DFT results

With HSE, we obtain for barium carbodiimide in R-3m, rhombohedral an E_f of -0.8 eV per atom. As measured, BaCN2 (phase not stated) has a formation enthalpy of -0.689 eV/atom (298 K).